{"compound": "La5 N6 Y1", "space_group": "C2/m", "method": "r2SCAN meta-GGA", "formation energy [eV/atom]": -1.57}
{"compound": "Ca3CoIrO6", "space_group": "C2/c", "method": "r2SCAN+U", "formation energy [eV/atom]": -2.31}
{"compound": "BaCaMgAs2", "space_group": "Cmc21", "method": "r2SCAN+rVV10", "formation energy [eV/atom]": -1.32}
{"compound": "As1 Bi1 Se1", "space_group": "Pnma", "method": "r2SCAN+rVV10", "formation energy [eV/atom]": -0.19}